Task: estimate the r2SCAN+rVV10 result for ZnRh2SnO6 (P-3m1).
Answer: net moment 0.00 μB per atom

Q: What does DFT-r2SCAN give for Ba2 Gd1 N1 O5 Ru1 (I4mm, No. 107)?
A: The volume is 15.1 Å³ per atom.